DFT results

With HSE, we obtain for KYGeCl6 in P-31c a calculated minimum direct band gap of 5.17 eV and a calculated Eg (with SOC) of 5.11 eV. With HSE, we obtain for Cd2FeSbO6 in R3 a calculated minimum direct band gap of 2.87 eV and a calculated Eg (with SOC) of 2.87 eV. Calculations on Fe2OCl2 in Fddd with HSE yield a calculated minimum direct band gap of 3.52 eV. Calculations on CdNpBr6 in No. 12 with HSE yield a calculated minimum direct band gap of 2.88 eV. Calculations on C24H12Cl4O8S8 in No. 12 with HSE yield a calculated minimum direct band gap of 0.84 eV and a calculated Eg (with SOC) of 0.80 eV. With HSE, we obtain for MgV3(SO4)6 in P1 a calculated minimum direct band gap of 1.91 eV. With r2SCAN+U, we obtain for Sr2YFeO5 in No. 36 a calculated minimum direct band gap of 3.15 eV. With HSE, we obtain for RbMnIO6 in No. 149 a calculated minimum direct band gap of 4.15 eV and a calculated Eg (with SOC) of 4.10 eV. Calculations on Na2MnSn2S6 in No. 12 with HSE yield a calculated minimum direct band gap of 1.88 eV and a calculated Eg (with SOC) of 1.81 eV. With HSE, we obtain for RbBiCu2Cl6 in R-3 a calculated minimum direct band gap of 3.57 eV, a calculated Eg (with SOC) of 2.57 eV and a calculated lowest direct bandgap including spin-orbit interaction of 2.60 eV. Calculations on Dy2SiO4Se in No. 57 with HSE (remark: 4f levels left out) yield a calculated minimum direct band gap of 3.72 eV. With HSE, we obtain for MgSiSe3 in P21/c a calculated minimum direct band gap of 2.93 eV and a calculated Eg (with SOC) of 2.77 eV. With HSE, we obtain for cesium tetraphenylborate (C24H20BCs) in No. 121 a calculated minimum direct band gap of 4.82 eV and a calculated Eg (with SOC) of 4.78 eV. With HSE, we obtain for RbCuPdSe5 in P21/m a calculated minimum direct band gap of 1.85 eV and a calculated Eg (with SOC) of 1.77 eV. Calculations on GaH4Br in P1 with r2SCAN+rVV10 yield a calculated minimum direct band gap of 3.63 eV. With GW (G₀W₀@r2SCAN), we obtain for ordered Mg0.75Cd0.25S in No. 215 a calculated minimum direct band gap of 4.55 eV, a spectral weight of the quasiparticle peak at the VBM of 0.78, a quasiparticle residue at the bottom of the conduction band of 0.82, a calculated Eg (with SOC) of 4.53 eV and a calculated lowest direct bandgap including spin-orbit interaction of 4.53 eV. Calculations on TlNdAg2S3 in No. 62 with r²SCAN (remark: 4f levels left out) yield a calculated minimum direct band gap of 1.78 eV, a calculated Eg (with SOC) of 1.71 eV and a calculated lowest direct bandgap including spin-orbit interaction of 1.71 eV. Calculations on C16H13N3O in No. 7 with r2SCAN+rVV10 yield a calculated minimum direct band gap of 2.69 eV. With HSE, we obtain for TlMn2Cl5 in No. 63 a calculated minimum direct band gap of 5.00 eV and a calculated Eg (with SOC) of 4.84 eV. With HSE, we obtain for Rb5PSe4F2 in No. 38 a calculated minimum direct band gap of 2.71 eV and a calculated Eg (with SOC) of 2.69 eV. With HSE, we obtain for MnCmO4 in No. 141 a calculated minimum direct band gap of 3.02 eV and a calculated Eg (with SOC) of 2.61 eV. Calculations on Mn2SnF6 in No. 162 with HSE yield a calculated minimum direct band gap of 4.87 eV and a calculated Eg (with SOC) of 4.41 eV. With r²SCAN, we obtain for NaNb6O15F in No. 38 a calculated minimum direct band gap of 2.71 eV. Calculations on BiAlRhO6 in P-31c with HSE yield a calculated minimum direct band gap of 0.87 eV. With HSE, we obtain for C16H13N3O4S2 in No. 2 a calculated minimum direct band gap of 3.70 eV and a calculated Eg (with SOC) of 3.68 eV. Calculations on RbSrBr3 in No. 148 with r2SCAN+rVV10 yield a calculated minimum direct band gap of 5.10 eV. With HSE, we obtain for Pb2YUS6 in No. 146 a calculated minimum direct band gap of 2.35 eV. Calculations on GaCr5Se8 in No. 12 with HSE yield a calculated minimum direct band gap of 0.95 eV. With GW (G₀W₀@r2SCAN), we obtain for Ca4N2S in No. 63 a calculated minimum direct band gap of 2.22 eV, a spectral weight of the quasiparticle peak at the VBM of 0.72 and a quasiparticle residue at the bottom of the conduction band of 0.78. With HSE, we obtain for BaSrMnS3 in No. 62 a calculated minimum direct band gap of 2.94 eV. With HSE, we obtain for C13H13NO4 in No. 2 a calculated minimum direct band gap of 3.26 eV and a calculated Eg (with SOC) of 3.26 eV. With HSE, we obtain for Ca3V5O12 in C2/c a calculated minimum direct band gap of 2.11 eV.